Calculated properties

| Compound | Case | Functional | Remark | Mean reaction energy per molecule [eV] | Reaction energy of putting back the most weakly held molecule [eV] |
|---|---|---|---|---|---|
| Si(100)-2×1 fully covered by H–Si–Si–OH dimers with the same orientation along the row | full inhibitor layer of (dimethylamino)trimethylsilane (bound by SiMe3(NMe2) + H* → SiC3H9* + C2H7N), inhibitor coverage 3.4 nm⁻² (molecules), 1.18 nm² cell | r²SCAN+rVV10 | this method missed its lab check on layers' densities and losses | -0.89 | -0.94 |
| amorphous SiO2 with 4.1 OH/nm² | full inhibitor layer of (3-aminopropyl)triethoxysilane (bound by APTES + H* → SiC7H18NO2* + C2H6O), inhibitor coverage 1.4 nm⁻² (molecules), 1.45 nm² cell | ωB97M-V//r²SCAN+rVV10 | r2SCAN+rVV10 missed its lab check on layers' densities and losses; one patch of a glass that a learned potential made; the slab has a lower form | -1.38 | -1.43 |
| clean (110) facet of Mo | full inhibitor layer of benzoic acid (bound by PhCOOH → C7H5O2* + ½ H2), inhibitor coverage 2.0 nm⁻² (molecules), 1.54 nm² cell | optB88-vdW//r²SCAN+rVV10 | r2SCAN+rVV10 missed its lab check on layers' densities and losses | -4.11 | -4.59 |
| amorphous HfO2 with 6.7 OH per nm² | full inhibitor layer of benzenethiol (bound by PhSH + OH* → C6H5S* + H2O), 1.19 nm² cell, 4.2 molecules per nm² | HSE06-D3(BJ)//r²SCAN+rVV10 | r2SCAN+rVV10 missed its lab check on layers' densities and losses; one patch of a glass that a learned potential made; the full layer is unfavourable at 200 °C and 100 Pa | -0.32 | 0.09 |